Computed values

compound  space group  system  method  strain-induced change in total energy [meV per atom]  mean in-plane stress σ∥ (positive = tensile) [GPa]
BrMg2P  No. 156  (0001)-plane biaxial strain: -3.6%  SevenNet-l3i5 (machine-learned potential)  22.94  -4.555
W2TeO9  P4/mmm  +1% biaxial strain in the (001) plane  DFT (r2SCAN)  5.167  6.365